DFT results

Calculations on PbGe3Se4 (I4/mmm, tetragonal) with LDA (VWN) (remark: doubtful: it includes the strain energy of another functional's geometry) yield a PbSe–GeSe mixing energy (I4/mmm endmembers as reference) of 52.31 meV per atom.